First-principles data

the Σ7 (321)[-111] symmetric tilt grain boundary in fcc Cu, pulled along its normal at 0 K with the lateral lattice held, 50-site bicrystal 4.4 Å across at its narrowest with boundaries 12 Å apart, 450 eV cutoff, strain counted from the clean bicrystal's length / r2SCAN / length of the Cu–Cu bond that lengthens most under the load, at the highest stress: 3.70 Å / largest empty-sphere radius at the maximum stress, measured to nuclear centres: 2.3 Å / largest in-plane relative displacement of adjacent atoms at the maximum stress: 0.4 Å